compound & space group & case & functional & result \\
\hline
4H-silicon carbide & - & (10$\bar{1}$0)-oriented surface, 5.4 Å film, hydrogen-capped & PW91 & ionization potential 5.2 eV \\
YHg & Pm$\bar{3}$m & (110)-oriented surface, 10.4 Å film & r2SCAN meta-GGA & density of states within about 0.2 eV of the Fermi level 1.060 states/eV per atom \\